trigonal ordered TiS0.25Te1.75 (P3m1) by rVV10 -> bulk modulus 35 GPa
NbMo3 (P42/mmc) by GGA-PBEsol -> bulk modulus 250 GPa
rhombohedral Bi2Ti3 (R-3m) by PET-OMat-S (machine-learned potential) -> bulk modulus 76 GPa
monoclinic Ag2Br6PbSn (Cm) by GGA-PBEsol -> bulk modulus 16 GPa
orthorhombic IrPtW2 (Cmmm) by PET-OMAD-S (machine-learned potential) -> bulk modulus 332 GPa
cubic CuRhSnTi (F-43m) by PET-OMat-S (machine-learned potential) (remark: doubtful: the cell is unstable against strain in DFT) -> bulk modulus 150 GPa
cubic CoSiSn (F-43m) by PET-OMAD-S (machine-learned potential) -> bulk modulus 138 GPa
rhombohedral NaScSeTe (R3m) by GGA-PBEsol -> bulk modulus 41 GPa